DFT results

Task: estimate the transition-state theory with Eckart tunneling on ωB97M-V//ωB97X-D3(BJ) result for the homogeneous gas-phase protolytic reaction between Rh(CH2CHCH2)3 and CH3SH producing Rh(CH2CHCH2)2(CH3S) and CH3CHCH2 (remark: this method missed its lab check on rates).
Answer: log10 of the per-collision reaction probability at 100 °C in the high-pressure limit -10.1, log10 of the per-collision reaction probability at 200 °C in the high-pressure limit -9.3, log10 of the per-collision reaction probability at 300 °C in the high-pressure limit -8.8 and log10 of the per-collision reaction probability at 400 °C in the high-pressure limit -8.3

Task: estimate the r2SCAN meta-GGA result for an O vacancy holding one H in amorphous In-W oxide (In:W = 14:1) (charge +1, with H bonded to In at 1.88 Å, In at 1.91 Å, and 2.39 Å from the nearest O) (remark: a learned potential made the glass; this method's wavenumbers just missed their lab check).
Answer: largest harmonic wavenumber of the hydrogen vibrations 1438 cm-1 and H Bader charge -0.44 e

Task: estimate the rev-vdW-DF2 result for the reaction Al(CH3)3* → Al(CH3)2* + CH3* on Al-terminated RuAl(100) precovered with 1.9 dmbd per nm² (1.61 nm² cell, dmbd: 2,3-dimethylbutadiene) (remark: this method missed its lab check on clean surfaces' barriers; the program warned about an electronic state).
Answer: activation barrier for the back reaction starting from separately adsorbed products 1.27 eV

Task: estimate the B2GP-PLYP-D3(BJ)//ωB97X-D3(BJ) result for the gas-phase dissociative ionization e⁻ + NbCl5(NCMe) → NbCl5⁺ + MeCN + 2 e⁻ (NCMe: acetonitrile) (remark: not checked against measurements).
Answer: E_th (thermochemical, 0 K) 10.97 eV

Task: estimate the optB88-vdW//rev-vdW-DF2 result for Si2H6(a) → SiH3SiH2(a) + H(a) on Si-terminated t-WSi2(112) predosed to a coverage of 6.4 Br atoms/nm² (surface cell area 1.24 nm²) (remark: the same calculation in rev-vdW-DF2 missed its lab check on clean surfaces' barriers; the layer has a lower arrangement that the search missed; the saddle has no imaginary mode on a rigid slab; the surface itself rearranges; the saddle is mainly another motion than the bond's breaking).
Answer: transition-state energy relative to the gas-phase reactant 0.70 eV and difference in gas-referenced transition-state energy between the covered and clean surfaces (covered − clean) 0.78 eV

Task: estimate the r2SCAN+rVV10 result for the reaction S-S + HBr → S-Br + H-S of one molecule with one S-S bond in amorphous GeS2 network (at one 2.06 Å bond picked for a low product, with the attacked S bonded to 1 S and 1 Ge, and the leaving S to 1 S and 1 Ge at an angle of 114° to the bond, in the product) (remark: a learned potential made the glass).
Answer: distance of the leaving S from the S under attack 3.17 Å, d(S–Br) between the attacked atom and the Br from the molecule 2.20 Å, interatomic distance between the reacting molecule's Br and the migrating H 6.45 Å and S···H distance (leaving atom to transferred atom) 1.35 Å

Task: estimate the rev-vdW-DF2 result for the band of the bend of SiH bonded to three Si (4 modes per cell) beside the reacting site before the step SiH2Cl2(g) → SiH2Cl* + Cl* (at two bonded surface atoms (bare Si and bare Si)) on otherwise H-terminated Si(110) (cell area 1.3 nm²).
Answer: harmonic freq. (intensity-weighted avg.) 606 cm-1

Task: estimate the RPBE + Boltzmann transport result for delafossite PtCoO2 (remark: the same calculation in r2SCAN missed its lab check).
Answer: phonon-limited electrical resistivity along a at 673 K 8.10 μΩ·cm, ρ_c(673 K), phonon-limited 815 μΩ·cm and phonon-limited electrical resistivity at 673 K, averaged over directions 12.1 μΩ·cm